ordered Cd0.8Hg0.2S0.2Te0.8 (space group #160) | DFT-r2SCAN | θD from elastic constants: 160.9 K